crystal	system	method	remark	result
LaAlO3 glass	one He atom, at one cell's lowest site, centred 2.56 Å from the nearest atom of the undisturbed glass, closest contacts He to O 2.62 Å and He to O 2.63 Å, at rest	r²SCAN+rVV10	a learned potential made the glass	guest harm. vib. freq. (highest, glass fixed) 310 cm-1; 2nd largest harmonic wavenumber of the guest species with the host immobilized 200 cm-1; 3rd largest harmonic wavenumber of the guest species with the host immobilized 180 cm-1
MgSiO3 glass	one triplet O2 molecule, at one cell's bottleneck, in a ring of 4 Mg, 2 Si and 6 O atoms, centred 1.98 Å from the nearest atom of the undisturbed glass, closest contact O to Mg 2.11 Å, at the transition state	r²SCAN+rVV10	a learned potential made the glass; bonds of the glass change; the search can miss sites where the gas takes an electron or reacts; counted from a lower form of the glass; the gas is partly an ion, which semilocal DFT favours	guest harm. vib. freq. (highest, glass fixed) 1380 cm-1; 2nd largest harmonic wavenumber of the guest species with the host immobilized 360 cm-1; 3rd largest harmonic wavenumber of the guest species with the host immobilized 330 cm-1; 4th highest guest harmonic frequency in the frozen-host approximation 260 cm-1; 5th highest guest harmonic frequency in the frozen-host approximation 220 cm-1
Zr2Al2O7 glass	one Ar atom, at one cell's bottleneck, in a ring of 6 Zr and 6 O atoms, centred 1.05 Å from the nearest atom of the undisturbed glass, closest contact Ar to O 2.49 Å, at the transition state	r²SCAN+rVV10	a learned potential made the glass; bonds of the glass change; one of the path's saddles is unconfirmed, so the barrier may be too low; a lower path may be missing	guest harm. vib. freq. (highest, glass fixed) 350 cm-1; 2nd largest harmonic wavenumber of the guest species with the host immobilized 260 cm-1
CaMgSi2O6 glass	one H2O molecule, energetically preferred site in one glass model, centered 2.16 Å from the nearest atom of the unperturbed network, closest approach H–O at 1.51 Å, guest at rest	r²SCAN+rVV10	a learned potential made the glass; bonds of the glass change; for the intact gas, which may also react with the glass	7th highest guest harmonic frequency in the frozen-host approximation 410 cm-1; 8th highest guest harmonic frequency in the frozen-host approximation 360 cm-1; 9th highest guest harmonic frequency in the frozen-host approximation 210 cm-1